Computed values

am-HfO2 with a surface OH concentration of 6.7 per nm², C atom (in C12H29N3Ta; bonded to N and 3 C) of the adsorbed product of the step O-H* + Ta(NtBu)(NEt2)3 → O-Ta(NtBu)(NEt2)2* + HNEt2, surface concentration Γ = 0.84 nm⁻² by PBEsol ΔSCF on r2SCAN+rVV10 geometries (remark: not checked against measurements; one small patch, and a learned potential made the glass; the product may have lower forms) => core-level C 1s binding-energy shift (relative to C bonded to N and 3 C in gaseous Ta(NtBu)(NEt2)3) -0.82 eV
α-cristobalite SiO2(101) with 4.9 single silanols per nm², C atom (in C3H11HfO3Si; bonded to 3 H and Si; one of 3 alike) of the adsorbed product of the step Hf-O-H* + SiMe3(NMe2) → Hf-O-SiMe3* + HNMe2 (earlier: HfCl4 binds at O-H and loses Cl as HCl, then H2O replaces the grafted group's Cl with OH, releasing HCl (three times)), coverage 0.61 per nm² by HSE06 ΔSCF on r2SCAN+rVV10 geometries (remark: not checked against measurements; the product may have lower forms) => core-level C 1s binding-energy shift (relative to C bonded to 3 H and Si in gaseous SiMe3(NMe2)) 0.00 eV